Simulation summary

With WC, we obtain for LiAlFe4Se8 (space group F-43m) a density of states within about 0.4 eV of the Fermi level of 0.794 states/eV per atom, a spin polarisation near the Fermi level of -66.94 % and a largest spin moment on one atom of 1.032 μB.

With WC, we obtain for ZrTa2C3 (space group C2/m) (C2/m order with 50% unlike pairs) a density of states within about 0.4 eV of the Fermi level of 0.295 states/eV per atom.